First-principles data

With a learned potential, on slabs that it relaxed and DFT didn't, we obtain for Nb4N5 (I4/m, #87) an area-weighted surface energy of the Wulff shape (MLIP-relaxed slabs, no DFT relaxation) of 1.80 J/m^2, a relative area of the predominant {hkl} family on the equilibrium crystal shape (ECS), from MLIP-optimized slabs without DFT reoptimization of 57 %, a flatness of the Wulff polyhedron based on surface slabs relaxed only with a machine-learned force field of 1.04, an equilibrium morphology elongation (slabs optimised with an ML potential, not with DFT) of 1 and a sphericity Ψ of the Wulff construction from slabs optimized with a machine-learned interatomic potential and not with DFT of 0.84.
With a learned potential, on slabs that it relaxed and DFT didn't, we obtain for Ti6Hg2O3 (P-3m1, #164) an area-weighted surface energy of the Wulff shape (MLIP-relaxed slabs, no DFT relaxation) of 1.39 J/m^2, a relative area of the predominant {hkl} family on the equilibrium crystal shape (ECS), from MLIP-optimized slabs without DFT reoptimization of 52 %, a flatness of the Wulff polyhedron based on surface slabs relaxed only with a machine-learned force field of 1.49, an equilibrium morphology elongation (slabs optimised with an ML potential, not with DFT) of 1 and a sphericity Ψ of the Wulff construction from slabs optimized with a machine-learned interatomic potential and not with DFT of 0.85.
With a learned potential, on slabs that it relaxed and DFT didn't, we obtain for copper metaborate (P21/c, #14) an area-weighted surface energy of the Wulff shape (MLIP-relaxed slabs, no DFT relaxation) of 0.65 J/m^2, a relative area of the predominant {hkl} family on the equilibrium crystal shape (ECS), from MLIP-optimized slabs without DFT reoptimization of 46 %, a flatness of the Wulff polyhedron based on surface slabs relaxed only with a machine-learned force field of 1.5, an equilibrium morphology elongation (slabs optimised with an ML potential, not with DFT) of 1.1 and a sphericity Ψ of the Wulff construction from slabs optimized with a machine-learned interatomic potential and not with DFT of 0.87.
With a learned potential, on slabs that it relaxed and DFT didn't, we obtain for Ti4AlPbC2 (P63/mmc, #194) (face: (0 0 1)) an area-weighted surface energy of the Wulff shape (MLIP-relaxed slabs, no DFT relaxation) of 1.92 J/m^2, a relative area of the predominant {hkl} family on the equilibrium crystal shape (ECS), from MLIP-optimized slabs without DFT reoptimization of 32 %, a flatness of the Wulff polyhedron based on surface slabs relaxed only with a machine-learned force field of 1.17, an equilibrium morphology elongation (slabs optimised with an ML potential, not with DFT) of 1, a sphericity Ψ of the Wulff construction from slabs optimized with a machine-learned interatomic potential and not with DFT of 0.92 and a {001} contribution to the surface area of the equilibrium crystal shape (ECS), from slabs optimized with an ML potential rather than DFT of 28 %.